First-principles data

Compound, Symmetry, Functional, Remark, Energy relative to the composition-weighted average of Cd5S2Te3 and Zn5S2Te3 in their Imm2 forms [meV/atom]
Cd2S2Te3Zn3, Cm, MS1, doubtful: it includes the strain energy of another functional's geometry, 5.004